LiTh3SbO5 (P4/nmm) by r²SCAN -> shear modulus 73 GPa, E 183 GPa